First-principles data

When the reaction Hf(NO3)4 → HfN3O10* + NO2* (in which further bonds part too) on bare C54-TiSi2(001) (1.57 nm² cell, gas at 10 Pa) is calculated with transition-state theory on rev-vdW-DF2//r²SCAN+rVV10 (remark: this method missed its lab check on sticking probabilities; a lower, reacted state exists; an upper limit; no saddle was found; the slab has a lower form), the base-10 logarithm of the reactive sticking coefficient, 250 °C is 0.0.

When cubic perovskite CsAuCl3 (relaxed using the r2SCAN functional) is calculated with r²SCAN + Boltzmann transport with a constant relaxation time (remark: this method missed its lab check on Hall coefficients for a constant mean free path; without dispersion, so weakly bound layers or chains may lie too far apart), the low-field Hall coefficient R_0 at T = 295 K is 5.86 ×10⁻¹⁰ m³/C.

When gaseous MnCl(CO)4 (name: tetracarbonylchloromanganese) is calculated with ωB97X-D3(BJ), the maximum bond angle θ(C-Mn-Cl) is 135 deg.

When F2 adsorbed on bare NiAl(110) (coverage 1.08 per nm², reacted: split into 2 × F (on Al), 1 F-F bond opened) is calculated with rev-vdW-DF2, the shortest bond from adsorbate F to surface Al is 1.88 Å.

We ran HSE06 on r²SCAN+rVV10 geometries on tetragonal (P42/nmc) Hf0.5Zr0.5O2 with Mg on 6.25% of the cation sites and compensating vacancies on 3.12% of the O sites (stress-free, one quasi-random Hf15Zr15Mg2O62 cell) (remark: not checked against measurements) and found that its E_HOMO − E_HOMO(polar Pca2_1 phase), anion-aligned is -0.15 eV and its conduction-band offset relative to the polar Pca21 phase (anion-aligned) is 0.30 eV.

We ran rev-vdW-DF2 on the reaction Mo((CH3)3CN)2(N(CH3)2)2* → Mo((CH3)3CN)(N(CH3)2)2* + (CH3)3CN* on Mo/N-terminated β-Mo2N(001) (remark: this method missed its lab check; the program warned about an electronic state) and found that its activation barrier relative to the adsorbed reactant is 1.25 eV and its transition-state energy relative to the gas-phase reactant is -4.21 eV.

We ran ωB97X-D3(BJ) (ωB97X-V for some structures) on the reactant complex of the gas-phase oxidative addition Ru(PhEt) + CH3OH → RuH(CH3O)(PhEt) (triplet; PhEt: ethylbenzene) and found that its S_rel (298 K, 1 bar, separated reactants as zero) is -151.7 J/(mol K).

We ran LAK on r²SCAN geometries on an O atom (bonded to 3 In and 1 Zn; 3.19 Å from the defect) at an O vacancy (charge +2; the missing O was bonded to 2 In and 2 Zn; nearest metals In at 2.1 Å, Zn at 2.6 Å, Zn at 2.6 Å, In at 2.7 Å and Zn at 3.2 Å) in a-InZnO (In:Zn = 1:3) (remark: such values missed their lab check; a learned potential made the glass; includes a lasting rearrangement of the glass) and found that its ¹⁷O NMR quadrupolar coupling parameter C_Q is 3.54 MHz.

When the reaction GaCl2* + F* → Ga vacancy + GaFCl2(g) at a top Ga atom (originally bonded to 5 F) on GaF3(01-12) slab at its fivefold-coordinated site (surface unit cell of 2.01 nm²) is calculated with ωB97M-V//r²SCAN+rVV10 (remark: not checked against measurements; a state may be metastable), the E_des of the etch product is 3.57 eV.

We ran LC-ωPBE-D3(BJ)/SMD//B3LYP-D4 on the aqueous cleavage of the Si-O bond of Si(OSiH3)2F-OSiH3 (a cluster model of SiO2) by water (helped by H3PO4) (3 further explicit waters, etchant at 1 mol/L, associative path) (remark: this method missed its lab check) and found that its Gibbs free energy of association of the separated reactants into the reactant complex at 25 °C is 28.9 kJ/mol, its G(TS1) − G(separated reactants) for Si–O formation at 25 °C is 61.4 kJ/mol, its relative free energy ΔG of the adduct IM1 at 25 °C (separated reactants taken as zero) is 46.7 kJ/mol, its Gibbs free energy of the second intermediate (adduct) relative to the separated reactants at 25 °C is 57.9 kJ/mol, its Gibbs free energy of the third intermediate (adduct) relative to the separated reactants at 25 °C is 59.7 kJ/mol and its Gibbs free energy change from the separated reactants to the product complex at 25 °C is 41.1 kJ/mol.

When Ga-P bond breaking by H2O in the water-solvated Ga(OH)2(H2O)-PH2 cluster model of GaP (no further explicit waters, etchant at 1 mol/L, hydrolysis) is calculated with LC-ωPBE-D3(BJ)/SMD//B3LYP-D4 (remark: this method missed its lab check; includes the metal's uptake of water; the metal may hold too few waters), the Gibbs free energy of association of the separated reactants into the reactant complex at 25 °C is 6.2 kJ/mol, the Gibbs energy of the first transition state relative to the separated reactants (2 H transfers, 25 °C) is 74.0 kJ/mol, the ΔG(separated reactants → intermediate) at 25 °C (bond intact, no new groups on the metal other than aqua ligands) is 5.8 kJ/mol and the Gibbs free energy change from the separated reactants to the product complex at 25 °C is 5.0 kJ/mol.

We ran RPBE on He_{i} migration in face-centered cubic Ir (path: the lowest for long-range travel) (remark: the same calculation in PBEsol missed its lab check) and found that its migration volume (positive if pressure raises the barrier) is 0.7 Å^3, its biaxial strain sensitivity of the activation energy for migration, (111) plane, tension positive, signed minimum over orientations is -131 meV/%, its highest slope of migration energy vs. tensile biaxial strain in the (111) plane among hop orientations is 88 meV/%, its smallest signed change in migration barrier per unit tensile strain over all orientations, uniaxial stress along [100] is -16 meV/% and its highest change in migration barrier per unit tensile strain over all orientations, uniaxial stress along [100] is 13 meV/%.